- amorphous oxide with a metal composition of In:Ga:Zn = 4:1:1, Ga atom (bonded to 4 O; 3.53 Å from the defect) at interstitial H (charge -1; as H on metal; nearest metals In at 1.9 Å, In at 2.0 Å, In at 2.7 Å, In at 2.9 Å and In at 3.5 Å): r²SCAN (remark: not checked against measurements; a learned potential made the glass; usually not the lowest form at this charge; without the cell's charged background, about 0.2 eV higher per unit of positive charge; with the core hole its sign may differ) initial-state Ga 1s binding-energy shift (relative to its element's mean in the defect-free film) -0.05 eV, initial-state Ga 1s binding-energy shift (relative to the same atom without the defect) -0.18 eV
- amorphous In-Ga oxide (In:Ga = 1:5), Ga atom (bonded to 4 O; 3.70 Å from the defect) at interstitial H (charge -1; as H on metal; nearest metals Ga at 1.6 Å, In at 2.1 Å, Ga at 3.0 Å, Ga at 3.0 Å and Ga at 3.3 Å): LAK on r2SCAN geometries (remark: such values missed their lab check; a learned potential made the glass; usually not the lowest form at this charge) quadrupole coupling C_Q of ⁷¹Ga 29.3 MHz
- AlH(CH₃)₂ adsorbate on Al/Ni-terminated NiAl(110) with a preadsorbed Me-amd density of 3.0 nm⁻², 1.64 nm² cell, Me-amd: N,N'-dimethylacetamidinate: rev-vdW-DF2 (remark: this method missed its lab check on clean surfaces) adsorption energy (negative if bound) -0.95 eV
- gaseous ZnMe(OAc), name: (acetato)(methyl)zinc: CCSD(T)//ωB97X-D3(BJ) (remark: not checked against measurements; the ion is at best metastable) adiabatic electron affinity -0.07 eV, anion vertical detachment energy 1.06 eV
- oxygen vacancy near the a-La₂O₃/a-HfO₂ interface, 0.5 Å into the amorphous La2O3 from interface 1, total charge 0, reaction: the O vacancy + H2 → 2 H on its cations: HISS (remark: one path at one site in one model; the H2 is bound to the site; not checked against measurements) energy of the final state relative to the neutral site alone and H2 in the gas -2.28 eV
- decomposition of CH₃CH₂OH* to CH₂CH₂OH* + H* over Ru(0001) in the presence of coadsorbed cyclopentadienyl (Cp) at 1.9 nm⁻², 1.59 nm² cell: r2SCAN+rVV10//rev-vdW-DF2 (remark: the same calculation in rev-vdW-DF2 missed its lab check on clean surfaces' barriers; any barrier to entering the layer is left out) energy of the transition state relative to the gas-phase reactant -0.15 eV
- subsurface interstitial N under the Mo(100) surface, the most weakly bound atom of an adsorbed layer of 10.1 N atoms/nm² (8 per cell), with the others left on the surface, most stable site up to 2.15 Å deep: rev-vdW-DF2 vibrational frequency of N in the fixed host (lowest of three modes) 359 cm⁻¹, vibrational frequency of N in the fixed host (middle of three modes) 416 cm⁻¹, vibrational frequency of N in the fixed host (highest of three modes) 601 cm⁻¹
- Ir(C₂H₄)₂(acac) adsorbed on Ir(211) precovered with 2.2 Si per nm², 1.82 nm² cell, acac: acetylacetonate: optB88-vdW//rev-vdW-DF2 (remark: the same calculation in rev-vdW-DF2 missed its lab check on clean surfaces; an adsorbed state may be short-lived) adsorption energy (negative if bound) -3.62 eV